bcc-Mo Σ17(530)[001] STGB (solute: B), interstitial, 3.46 solute atoms per nm²
functional: r²SCAN
remark: the solute changed the boundary's structure
minimum B-Mo distance: 2.27 Å
Bader charge on the boron solute: -1.03 e
change in grain boundary normal expansion with respect to the clean boundary: 0.13 Å